Simulation summary

Q: What does r²SCAN+rVV10 give for the lead tin germanide PbSn2Ge in I-42d?
A: The magnetization M is 0.00 μ_B/atom.